DFT results

When the neutral In_Pd defect (site 1 of 2) in Pd3Au12In (space group #123) (32 atoms per supercell, pure elements as reference) is calculated with r2SCAN+SOC (remark: doubtful: it includes the strain energy of another functional's geometry), the defect formation energy is -0.11 eV. When the neutral V_Sn defect (site 1 of 3) in PbSn3S4 (space group #6) (32 atoms per supercell, pure elements as reference) is calculated with DFT (LDA) (remark: doubtful: it includes the strain energy of another functional's geometry), the defect formation energy is 2.38 eV. We ran DFT (r2SCAN) on the neutral V_Au defect (site 2 of 3) in Au8In (space group #12) (27-site supercell) and found that its density of states within about 0.4 eV of the Fermi level is 0.291 states/eV per atom. When Nb2W2S5Te3 (space group #6) is calculated with r2SCAN+D3(BJ), the density of states within about 0.4 eV of the Fermi level is 0.394 states/eV per atom.